Simulation summary

- monoclinic HfO2 (P21/c), Ba on Hf's site next to Ba on Hf's site, charge 0, on the O site with 3 Hf at 2.04 to 2.14 Å: DFT (r2SCAN) average net Bader charge of 2 oxygen atoms at a distance of 4.4 Å from the defect centre -1.36 e, average net Bader charge of 2 oxygen atoms at a distance of 5.7 Å from the defect centre -1.33 e